First-principles data

| crystal | system | functional | remark | result |
|---|---|---|---|---|
| Ga_Al substitutional defect near the Al2O3/GaN(0001) interface | 4.9 Å into the amorphous Al2O3 from interface 2, the N face, (000-1), of GaN against Al2O3, at a site bonded to 5 O, Fermi level at the VBM of GaN, against α-Ga and fcc Al | HISS | one site in one model; a hybrid's energy for a metal is a doubtful reference; not checked against measurements | formation energy, charge state 0 3.20 eV |
| single O atom bound to the Mo(110) slab already carrying 2.3 C2H5C5H4 fragments per nm² | 1.75 nm² surface supercell | r²SCAN+rVV10//rev-vdW-DF2 | the same calculation in rev-vdW-DF2 missed its lab check on clean surfaces | energy of formation from H2O(g) and H2(g) -2.01 eV |
| Al-site Ga near the a-Al2O3/a-In3GaZn2O8 interface | 0.3 Å into the amorphous In3GaZn2O8 from interface 1, at a site bonded to 5 O, Fermi level at the VBM of amorphous In3GaZn2O8, against α-Ga and fcc Al | r²SCAN | one site in one model; not checked against measurements | formation energy, charge state 0 2.93 eV |
| SiH2OC(CF3)(CHC(CF3)(O)) adsorbed on the Ir (100) facet | - | r²SCAN+rVV10//rev-vdW-DF2 | the same calculation in rev-vdW-DF2 missed its lab check | formation energy relative to H2O(g), CH4(g), SiH4(g), HF(g) and H2(g) 6.14 eV |
| H interstitial near the amorphous La2O3/amorphous SiO2 interface | 1.8 Å from interface 2 in a-La2O3, bonded to 1 O for q = +1 and to 3 La for q = -1, EF at the VBM of a-La2O3, relative to H2 molecules | HSE | one site in one model; not checked against measurements | formation energy, charge state -1 2.94 eV |
| substitutional nitrogen impurity (N_O) in an amorphous oxide of Ga and Zn in the atomic ratio 1:1 | for EF at the conduction band minimum and ½N2 and ½O2 reservoirs, at the oxygen site formerly bound to gallium at 1.85, 1.86 and 1.87 Å | HSE | a learned potential made the glass; not checked against measurements, and a related check on crystals missed; one site in one model | formation energy of the defect in the +1 charge state 6.26 eV; formation energy of the defect in the -1 charge state 3.52 eV |
| V_Si near the SiO2/Si(111) interface | on the Si side, 1.5 Å from interface 2, site with 4 Si nearest neighbors, Fermi level at the Si valence band maximum, Si reservoir | HSE | one site in one model; the defect moves or rebonds away from this site; not checked against measurements | formation energy, charge state +2 3.93 eV; formation energy, charge state +1 3.57 eV |
| interface-adjacent O vacancy for o-Hf0.5Zr0.5O2(100) on a-Al2O3 | 3.9 Å into the amorphous Al2O3 from interface 2, at a site bonded to 3 Al, Fermi level at the VBM of orthorhombic Hf0.5Zr0.5O2, against O2 molecules | r²SCAN | one site in one model; not converged with the cell's size; not checked against measurements | formation energy, charge state 0 6.70 eV |
| CH2CCH* on Pt(111) | - | rev-vdW-DF2 | this method missed its lab check | energy of formation from CH4(g) and H2(g) 2.76 eV |
| near-interface O vacancy in GeO2/Ge(110) | depth 2.0 Å in a-GeO2 from interface 1, site with 2 Ge bonds, Fermi level at the Ge valence-band maximum, referenced to O2 molecules | HISS | one site in one model; not checked against measurements | formation energy, charge state 0 3.10 eV |
| CH2C(CH)N adsorbed on Al/Cu-terminated θ-CuAl2(101) | - | optB88-vdW//rev-vdW-DF2 | the same calculation in rev-vdW-DF2 missed its lab check | formation energy (gas-phase references: CH4, NH3, H2) 3.01 eV |
| CH2CN(ads) on the mixed Ni–Si termination of NiSi(010) (unit cell edges b < a < c) | - | r²SCAN+rVV10//rev-vdW-DF2 | the same calculation in rev-vdW-DF2 missed its lab check | formation energy (gas-phase references: CH4, NH3, H2) 2.45 eV |
| SiHI2* on Si-terminated TaSi2(10-12) precovered by CH3* at 7.9 nm⁻² | 1.53 nm² surface supercell | RPBE//rev-vdW-DF2 | the same calculation in rev-vdW-DF2 missed its lab check on clean surfaces; the surface itself rearranges; the layer has a lower arrangement that the search missed | formation energy (gas-phase references: HI, SiH4, H2) -0.27 eV |
| O interstitial (O_i) near the interface, o-HfO2(100) on a-SiO2 | 1.2 Å into the amorphous SiO2 from interface 1, bonded to 2 O at charge +2, bonded to 1 Hf + 1 Si at charge -2, Fermi level at the VBM of orthorhombic HfO2, against O2 molecules | HSE | one site in one model; not converged with the cell's size; not checked against measurements | formation energy, charge state -2 5.93 eV |
| atomic H adsorbed on Ru(0001) precovered with 1.9 cod per nm² | 1.59 nm² cell, cod: 1,5-cyclooctadiene | r²SCAN+rVV10//rev-vdW-DF2 | the same calculation in rev-vdW-DF2 missed its lab check on clean surfaces | formation energy with H2(g) as the reference state -0.57 eV |
| CH adsorbed on Al-terminated D023-ZrAl3(110) | - | RPBE//rev-vdW-DF2 | the same calculation in rev-vdW-DF2 missed its lab check | energy of formation from CH4(g) and H2(g) 1.43 eV |